Computed values

TlCl (Fm-3m), (001) surface, 12.7 Å film by HSE06 => specific surface energy 0.0 J/m²
rhombohedral trinickel diselenide(10-10) surface (No. 155), film 5.1 angstroms in thickness by MACE-MPA-0 (machine-learned potential) => specific surface energy 0.8 J/m²
RbBS2(10-10) surface (No. 167), film 7.6 angstroms in thickness by PET-OMAD-S (machine-learned potential) => specific surface energy 0.3 J/m²
TiSnS4(001) surface (No. 14), film 6.1 angstroms in thickness by r²SCAN+SOC => specific surface energy -0.1 J/m²
ScHfSn(100) surface (No. 129), film 12.5 angstroms in thickness by r²SCAN+SOC (remark: doubtful: it includes the strain energy of another functional's geometry) => specific surface energy 1.7 J/m²
Ba2AgSi (R3m), (11-20) surface, 4.6 Å film by HSE06 (remark: doubtful: it includes the strain energy of another functional's geometry) => specific surface energy 0.5 J/m²
HgZn4STe4(100) surface (No. 44), film 8.5 angstroms in thickness by r2SCAN => specific surface energy 0.3 J/m²
La2Sc2Bi2P (I4/mmm), (100) surface, 7.3 Å film by PBEsol => specific surface energy 0.9 J/m²
Cd4HgTe5 (I-4m2), (100) surface, 6.9 Å film by MACE-MPA-0 (machine-learned potential) => specific surface energy 0.2 J/m²
Hg3STe2(100) surface (No. 44), film 6.7 angstroms in thickness by PET-OMat-S (machine-learned potential) => specific surface energy 0.1 J/m²
Zn2InSb2(11-20) surface (No. 164), film 8.6 angstroms in thickness by r²SCAN+SOC (remark: doubtful: it includes the strain energy of another functional's geometry) => specific surface energy 0.4 J/m²
La6RuSn2(10-10) surface (No. 189), film 21.8 angstroms in thickness by r2SCAN => specific surface energy 0.9 J/m²